| Formula | Symmetry | System | Method | Remark | Result |
|---|---|---|---|---|---|
| monoclinic HfO2 | P21/c | N on O's site next to Si on Hf's site, in its lowest form at each charge | DD-r2SCAN | not checked against measurements | relaxation volume (charge state -1, electron reservoir at the VBM) 4.5 Å3; charge-state -1 relaxation volume, Fermi level pinned to the conduction band edge 3.3 Å3; ∂E^f/∂ε$_{biax}$, (001) plane, tensile ε > 0, q = -1, E$_{F}$ = VBM 91 meV/%; strain sensitivity of the charged-state formation energy at the VBM, q = -1, uniaxial tensile stress along [100], signed per unit tensile strain -29 meV/% |
| diamond cubic Si | - | substitutional nitrogen impurity next to a substitutional nitrogen impurity, charge-state-specific ground-state geometry | HSE | - | relaxation volume ΔV$_{rel}$ of the 0 charge state -39.9 Å3; dE_f/dε for biaxial strain in the (001) plane, tension positive, q = 0 307 meV/%; rate of change of the formation energy with uniaxial-stress tensile strain along [110], q = 0, lowest value over orientations 25 meV/%; strain derivative of the defect formation energy for uniaxial stress along [110] (tensile strain positive), charge state 0, maximum over defect orientations 262 meV/% |